{"formula": "Lu-doped layered hexagonal Al0.67Sc0.33N (2.08% of cation sites, layers held flat)", "case": "stress-free, one quasi-random Al31Sc16LuN48 cell", "xc": "r2SCAN", "remark": "not checked against measurements", "a-axis length [Å]": 3.448, "lattice parameter c [Å]": 4.298}
{"formula": "polar Pca2₁ phase of ZrO2 with 3.12 cat.% Zn and 3.12 cat.% Mo", "case": "stress-free, one quasi-random Zr30ZnMoO64 cell", "xc": "r2SCAN", "remark": "not checked against measurements", "a-axis length [Å]": 5.289, "b-axis lattice parameter [Å]": 5.064, "lattice parameter c [Å]": 5.093}
{"formula": "wurtzite AlN alloyed with Lu at 50% of the cation sites", "case": "stress-free, one quasi-random Al24Lu24N48 cell", "xc": "r2SCAN+rVV10", "remark": "not checked against measurements", "a-axis length [Å]": 3.441, "lattice parameter c [Å]": 5.083}
{"formula": "Sc-doped polar orthorhombic Hf0.5Zr0.5O2 (Pca2₁) with Sc on 6.25% of cation sites and charge-compensating vacancies on 1.56% of O sites", "case": "(001) film at -1% biaxial strain, one quasi-random Hf15Zr15Sc2O63 cell", "xc": "r2SCAN+rVV10", "remark": "not checked against measurements", "a-axis length [Å]": 5.189, "b-axis lattice parameter [Å]": 4.990, "lattice parameter c [Å]": 5.107}
{"formula": "layered hexagonal (held flat) Al0.83Sc0.17N with compensating vacancies on 4.17% of the cation sites and compensating vacancies on 4.17% of the N sites", "case": "stress-free, one quasi-random Al38Sc8N46 cell", "xc": "r2SCAN+rVV10", "a-axis length [Å]": 3.364, "lattice parameter c [Å]": 4.222}
{"formula": "Zr-doped SrTiO3 perovskite (1 Zr replacing Ti per 4 f.u.)", "case": "(001) film at +3% biaxial strain, space group P1, pseudocubic axes a ≤ b", "xc": "PBEsol", "remark": "not checked against measurements; for one orientation of the dopants", "unit-cell dimension a [Å]": 4.066, "unit cell parameter b [Å]": 4.066, "c [Å]": 3.856, "formula-unit volume [Å^3]": 63.73, "average inter-octahedral bond angle at the shared anions [degrees]": 163.4, "largest cell-angle deviation Δθ_max from 90° [degrees]": 0.1}
{"formula": "La2Rh2In", "sg": "P4/mbm", "xc": "r2SCAN", "unit cell dimension a [Å]": 7.677, "c [Å]": 3.971}
{"formula": "wurtzite GaN alloyed with Sb at 16.7% of the cation sites", "case": "stress-free, one quasi-random Ga40Sb8N48 cell", "xc": "HSE06", "remark": "not checked against measurements", "a-axis length [Å]": 3.263, "lattice parameter c [Å]": 5.258}
{"formula": "Mg/Hf co-doped rocksalt Al0.67Sc0.33N with 8.33% Mg and 8.33% Hf on the cation sites", "case": "stress-free, one quasi-random Al24Sc16Hf4Mg4N48 cell", "xc": "PBEsol", "remark": "not checked against measurements", "a-axis length [Å]": 4.281}
{"formula": "Er-doped polar orthorhombic HfO2 (Pca2₁) with Er on 6.25% of cation sites and charge-compensating vacancies on 1.56% of O sites", "case": "(111) film at 0% biaxial strain, one quasi-random Hf30Er2O63 cell", "xc": "r2SCAN+rVV10", "remark": "not checked against measurements", "a-axis length [Å]": 5.239, "b-axis lattice parameter [Å]": 5.033, "lattice parameter c [Å]": 5.077}
{"formula": "zinc blende AlN doped with 4.17% Dy on the cation sites", "case": "stress-free, one quasi-random Al46Dy2N48 cell", "xc": "r2SCAN+rVV10", "remark": "not checked against measurements", "a-axis length [Å]": 4.402}
{"formula": "wurtzite GaN alloyed with Fe at 25% of the cation sites", "case": "stress-free, one quasi-random Ga36Fe12N48 cell", "xc": "LDA", "remark": "not checked against measurements; an electronic state is unsure", "a-axis length [Å]": 3.144, "lattice parameter c [Å]": 5.128}
{"formula": "wurtzite AlN alloyed with In at 8.33% of cation sites, with In filling contiguous (0001) planes in turn", "case": "stress-free, Al44In4N48 cell", "xc": "PBEsol", "remark": "not checked against measurements", "a-axis length [Å]": 3.145, "lattice parameter c [Å]": 5.055}
{"formula": "perovskite CaTiO3 with 1 Ta for Ti and 1 N for O in 8 formula units", "case": "lowest arrangement found, stress-free, space group P1, pseudocubic axes a ≤ b ≤ c", "xc": "r2SCAN+rVV10", "remark": "not checked against measurements", "unit-cell dimension a [Å]": 3.814, "unit cell parameter b [Å]": 3.823, "c [Å]": 3.846, "formula-unit volume [Å^3]": 56.05, "average inter-octahedral bond angle at the shared anions [degrees]": 153.7, "largest cell-angle deviation Δθ_max from 90° [degrees]": 1.0}
{"formula": "wurtzite AlN with B on 12.5% of the cation sites and Y on 12.5% of the cation sites", "case": "stress-free, one quasi-random Al36B6Y6N48 cell", "xc": "PBEsol", "remark": "not checked against measurements", "a-axis length [Å]": 3.170, "lattice parameter c [Å]": 4.981}
{"formula": "B1-phase GaN with Yb occupying 33.3% of cation sites", "case": "stress-free, one quasi-random Ga32Yb16N48 cell", "xc": "PBEsol", "remark": "not checked against measurements", "a-axis length [Å]": 4.489}